Calculated properties

PBEsol gives ordered Cs0.5Rb0.25K0.25CdSb (space group C2/m, No. 12) an average distance d_avg from K to the 12 nearest atoms of 3.815 Å and an average distance d_avg from Rb to the 12 nearest atoms of 3.823 Å.

HSE06 gives ordered K0.75Na0.25CuS (space group C2/m, No. 12) an average distance d_avg from K to the 12 nearest atoms of 3.277 Å and an average distance d_avg from Na to the 12 nearest atoms of 3.179 Å.

HSE06 gives KRbTiBrCl5 (space group Imm2, No. 44) an average distance d_avg from K to the 12 nearest atoms of 3.597 Å.